DFT results

[DD-RSH-CAM] cubic ordered In0.25Al0.75As [P-43m], Ba_In defect, an ordered alloy: nearest-neighbour Ba–As distance, charge state -1 = 2.96 angstrom, barium displacement from the lattice site in the -1 charge state = 0.47 angstrom